Computed values

At the PBEsol ΔSCF on r²SCAN+rVV10 geometries level, a C atom (bonded to 3 H and C) of intact adsorbed EtSH on clean (-111)-oriented monoclinic HfO2 surface (θ = 0.76 nm⁻²) (remark: not checked against measurements; at best metastable, as a reacted form is lower) shows a C 1s BE shift referenced to C with 3 H and one C as bonded neighbours in ethanethiol vapour of -0.74 eV.

According to HSE06 (relaxed in HSE06), the interstitial N2 molecule in InGaZnO4 (amorphous, 270 K/ps cooling) (EF at the conduction band minimum, N2 gas reservoir, average for sites adjoining voids) (remark: a learned potential made the glass; not checked against measurements; without dispersion) has a defect formation energy E^f[X^q] for q = 0 of 0.83 eV.